First-principles data

## IGZO (R3m, no. 160), substitutional Ge impurity at the Zn site, ordered structure, +2 charge state
HSE results
remark: its small supercell probably lowers the symmetry
Ge-O bond length (3 nearest O atoms): 1.80 Å
harmonic germanium–oxygen stretch constant for the 3 closest oxygen atoms: 17.3 eV/Å²
Ge–O distance (4th nearest O atom): 1.81 Å
bond-stretching force constant k between Ge and its 4th closest O atom: 14.7 eV/Å²
Ge–O distance (5th nearest O atom): 2.48 Å
bond-stretching force constant k between Ge and its 5th closest O atom: -2.9 eV/Å²